vdW-DF2 predicts that the (001) Ni$_{4}$Au$_{2}$Sn$_{7}$ surface (space group No. 12) (thickness t = 8.2 Å) (remark: doubtful: it includes the strain energy of another functional's geometry) has a surface energy of 0.47 J/m². LDA gives the (11$\bar{2}$0) SrLaCu$_{2}$Sb$_{2}$ surface (space group No. 164) (thickness t = 6.6 Å) (remark: doubtful: it includes the strain energy of another functional's geometry) a surface energy of 1.12 J/m². GGA-PBEsol predicts that the (11-20) surface of LiLuSTe (space group P3m1) (10.2 Å film) has a surface energy of 0.63 J/m². rev-vdW-DF2 gives the (0001) Au$_{2}$Sn$_{3}$ surface (space group No. 194) (thickness t = 13.1 Å) (remark: doubtful: it includes the strain energy of another functional's geometry) a surface energy of 0.65 J/m². MACE-MPA-0 (machine-learned potential) gives the (110) CaMgY$_{2}$ surface (space group No. 123) (thickness t = 5.3 Å) a surface energy of 0.66 J/m². r²SCAN predicts that the (11$\bar{2}$0) Nb$_{2}$WMoC$_{4}$ surface (space group No. 156) (thickness t = 7.4 Å) has a surface energy of 3.05 J/m². PET-OMat-S (machine-learned potential) predicts that the (100) Tl$_{2}$MnSiSe$_{4}$ surface (space group No. 121) (thickness t = 4.0 Å) (remark: not the ground state) has a surface energy of 0.16 J/m². PET-MAD-S 1.6 (machine-learned potential) predicts that the (100) Mg$_{4}$CuZn surface (space group No. 97) (thickness t = 9.8 Å) has a surface energy of 1.09 J/m². HSE06 predicts that the (110) Zr$_{2}$CrZn surface (space group No. 123) (thickness t = 6.9 Å) (remark: doubtful: it includes the strain energy of another functional's geometry) has a surface energy of 0.97 J/m². LDA predicts that the (010) surface of Sr3Au4Al2 (space group C2/m) (9.1 Å film) (remark: doubtful: it includes the strain energy of another functional's geometry) has a surface energy of 1.12 J/m². SevenNet-0 (machine-learned potential) predicts that the (11-20) surface of Co6PdNi (space group P3m1) (3.8 Å film) has a surface energy of 2.18 J/m². GGA-PBEsol gives the (010) In$_{3}$Al$_{2}$P$_{4}$As surface (space group No. 44) (thickness t = 4.1 Å) a surface energy of 0.64 J/m².